First-principles data

| formula | case | theory | mean Bader charge of Sc [e] | mean Bader charge of Hf [e] | mean Bader charge of W [e] | mean Bader charge of O [e] |
|---|---|---|---|---|---|---|
| polar o-HfO₂ co-doped on the cation sublattice with Sc (12.5%) and W (6.25%) | zero pressure, one Hf₂₆Sc₄W₂O₆₄ SQS | r²SCAN+rVV10 | 2.13 | 2.73 | 3.13 | -1.34 |